DFT results

formula & space group & case & theory & remark & result \\
\hline
SiGe & F-43m & recoiling Ge atom, bonded to 4 Si, 144-atom cell at 0 K, kicked about 3° off [100], 52° from pointing at a bonded neighbour, on a line that passes 1.8 Å from the Si atom 4.2 Å ahead, one trajectory after a recoil of 17.2 eV & r2SCAN meta-GGA & not checked against measurements & highest potential energy of any trajectory frame, referenced to the ideal crystal 14.87 eV \\
low-cristobalite SiO$_{2}$(101) with 4.9 single silanol groups per square nanometre & - & reaction O-HfCl3* + iPrOH → O-HfCl2(OiPr)* + HCl (co-reactant's ligand exchange; following O-H* + HfCl4 → O-HfCl3* + HCl; the grafted Hf is bonded to one O and one OH of the surface), lateral cell area of 1.63 nm² & rev-vdW-DF2//r2SCAN+rVV10 & r2SCAN+rVV10 missed its lab check on barriers & activation energy from the adsorbed state 0.89 eV; E$_{TS}$ relative to separated reactants -0.24 eV; E$_{a}$,rev (from adsorbed products) 0.10 eV; effective energy barrier including the desorption step (largest climb from any state to any later state) 1.11 eV \\
gas-phase dissociation ZnMe(NSi2H6) → ZnMe + NSi2H6 & - & - & PBE0-D3(BJ)//ωB97X-D3(BJ) & not checked against measurements & 0 K bond dissociation energy 3.93 eV \\
a-InGaZnO$_{4}$ obtained at a quenching rate of 3 K ps⁻¹ & - & O atom (neighbours Ga at 1.82 Å (which has 4 O), Zn at 1.93 Å (5 O), In at 2.26 Å (6 O)), defect-free, quenched sample 2, rearranged to a lower-energy structure, broadened by 1 eV, energy axis aligned to the experimental ZnO peak & r2SCAN with a full core hole & not checked against measurements; a learned potential made the glass & O K-edge XANES peak height (absolute cross section, peak 1 of 3) 1.09 Mb; O K-edge XAS peak cross-section (peak 2 of 3) 0.69 Mb; O K-edge NEXAFS cross section at the 3rd of 3 maxima 0.38 Mb \\